{"compound": "bixbyite Y₂O₃", "system": "defect pair of Y-site Ca and Y-site Zr, defect charge -1, S = 1/2, Y positions (6 × O, d_avg = 2.28 Å) and (6 × O, d_avg = 2.28 Å), ~C1 point symmetry", "method": "HSE06", "total spin-up minus spin-down population of the Ca atoms [electrons]": 0.00, "total spin-up minus spin-down population of the O atoms [electrons]": 0.40, "total spin-up minus spin-down population of the Y atoms [electrons]": 0.37, "total spin-up minus spin-down population of the Zr atoms [electrons]": 0.23}
{"compound": "monoclinic HfO₂", "space_group": "P2₁/c", "system": "defect pair of Hf-site Ca and O-site N, -2 charge state, spin-1/2, at the O site with 4 Hf neighbors at an average distance of 2.20 Å, near-C1 symmetry", "method": "HSE06", "total spin-up minus spin-down population of the Ca atoms [electrons]": 0.03, "total spin-up minus spin-down population of the Hf atoms [electrons]": -0.01, "total spin-up minus spin-down population of the N atoms [electrons]": 0.83, "total spin-up minus spin-down population of the O atoms [electrons]": 0.15}
{"compound": "wurtzite GaN", "space_group": "P63mc", "system": "Ca on Ga's site next to Si on Ga's site, charge +1, spin 1/2, about C1 symmetry", "method": "DD-PBE0 on HSE06 geometries", "total spin-up minus spin-down population of the Ca atoms [electrons]": 0.04, "total spin-up minus spin-down population of the Ga atoms [electrons]": -0.02, "total spin-up minus spin-down population of the N atoms [electrons]": 0.98, "total spin-up minus spin-down population of the Si atoms [electrons]": 0.00}
{"compound": "beta-Ga2O3", "space_group": "C2/m", "system": "Ca on Ga's site next to Cl on O's site, charge +1, spin 1/2, on the O site with 3 Ga at a mean 1.91 Å and the Ga site with 6 O at a mean 2.00 Å, about C1 symmetry", "method": "DD-PBE0 on HSE06 geometries", "total spin-up minus spin-down population of the Ca atoms [electrons]": 0.00, "total spin-up minus spin-down population of the Cl atoms [electrons]": 0.00, "total spin-up minus spin-down population of the Ga atoms [electrons]": -0.01, "total spin-up minus spin-down population of the O atoms [electrons]": 1.02}